Crystal & System & Theory & Remark & Energy change on ligand uptake [eV] \\
\hline
(01-12) face of α-AlF$_{3}$ after addition of one AlF$_{3}$ formula unit & reaction Al* + F* + HI(g) → AlI* + HF(g) at the added Al atom (originally bonded to 5 F), 1.92 nm^2 surface supercell & HSE06-D3(BJ)//r²SCAN+rVV10 & not checked against measurements & 0.33 \\
uncovered monoclinic ZrO$_{2}$ (-111) & reaction Zr(tfac)* + Htfac(g) → Zr(tfac)2* + H* (on O) (tfac = trifluoroacetylacetonate) at a top Zr atom (originally bonded to 6 O), 1.33 nm^2 surface supercell & RPBE//r²SCAN+rVV10 & not checked against measurements; a state may be metastable; crowded by its periodic images & 0.23 \\